* the reaction BHCl2* → BCl2* + H* on W(110): harmonic transition-state theory on RPBE//rev-vdW-DF2 log10 of the forward rate constant in s⁻¹ (200 °C) 9.0, log10 of the forward rate constant in s⁻¹ (300 °C) 9.9, log10 of the forward rate constant in s⁻¹ (400 °C) 10.5, log10 of the backward rate constant in s⁻¹ (300 °C, per site at unit coverages) 10.0, log10 of the reaction probability per collision from the gas (300 °C) 0.0
* wurtzite-phase Al0.67Sc0.33N(0001) layer between two platinum (111) contacts held at the same potential, 8 cation planes thick, ordered alloy with zigzag chains of the rarer cation, fcc Pt strained to fit the film, abrupt single-domain model, with 1/3 N added for each outermost cation at its top interface, polarized toward the top interface: r²SCAN+rVV10 (remark: not checked against measurements; includes any change in the interface's reconstruction) energy change from the stoichiometric interface (relative to N2 at 0 K, uncorrected) 0.13 eV per N added
* reaction Ti(N(CH3)2)2CpN* → Ti(N(CH3)2)2(Cp)* + N* on N/Ti-terminated TiN(100): r²SCAN+rVV10//rev-vdW-DF2 (remark: the same calculation in rev-vdW-DF2 missed its lab check; a much lower path may exist; DFT didn't follow the whole path) activation barrier from the adsorbed reactant 2.59 eV
* HCHO adsorbate on NbSi2(10-12), Si-terminated: detailed balance with unit sticking on rev-vdW-DF2 (remark: this method missed its lab check on binding energies; the surface itself rearranges) log10 of the desorption rate constant in s⁻¹ (200 °C) -1.9, log10 of the desorption rate constant in s⁻¹ (300 °C) 1.5, log10 of the desorption rate constant in s⁻¹ (400 °C) 3.8